First-principles data

Within HSEsol, orthorhombic CoSi₂ (cobalt disilicide) (Pnnm) (remark: doubtful: it includes the strain energy of another functional's geometry) is found to have an energy relative to the I4/mcm structure of 132.9 meV/atom.
Within RPA@r²SCAN, InAlTe2 (R-3m) is found to have an energy relative to the I4/mcm structure of 119.5 meV/atom.
Within OFR2, orthorhombic Co₂B (dicobalt boride) (Pnma) (remark: doubtful: it includes the strain energy of another functional's geometry) is found to have an energy relative to the I4/mcm structure of 48.13 meV/atom.